First-principles data

SevenNet-0 (machine-learned potential) run on Pb2BaAs2O8 (#1) finished: energy of mixing from Pb3As2O8 and Ba3As2O8 in the C2 structure = 3.88 meV/atom